Simulation summary

- Si(111) surface with F termination, reaction H(g) + F* → HF(g) (abstraction by a radical) at a surface Si atom, 1.15 nm² cell: r²SCAN+rVV10 ΔZPE of reaction (separated reactants → separated products) 0.18 eV
- otherwise clean Si0.5Ge0.5(001)-2×1, reaction Cl* + H* → HCl(g) (recombinative desorption) at neighbouring atoms of two dimers in one row (Si-Cl and Si-H), 2.46 nm² cell: r²SCAN+rVV10 (remark: one random arrangement of the alloy) ZPE correction to the reaction energy, with separated products as the final state -0.08 eV
- a-Si3N4 surface at coverages of 4.3 nm⁻² for NH2 and 4.3 nm⁻² for NH, etch step (*N)2SiF2 + H2O(g) → (*N)SiF2(OH) + *NH (H2O breaking the Si-N back bond; once the site has reacted with 1 HF), at the Si that starts bonded to F at 1.59, F at 1.61, N at 1.73 and N at 1.75 Å, whose 1.73 Å bond breaks, 1.16 nm² cell: r²SCAN+rVV10 (remark: its edge-sharing tetrahedra may be unusually reactive; one patch of a glass that a learned potential made; one site of one small amorphous model; the surface is metastable, as it has a lower form) ZPE correction to the reaction energy (separated reactants → product) 0.12 eV